{"formula": "BaNiSn2Ge", "sg": "I4mm", "xc": "r2SCAN+rVV10", "average DOS within approximately ±0.2 eV of the Fermi level [states/eV per atom]": 0.333}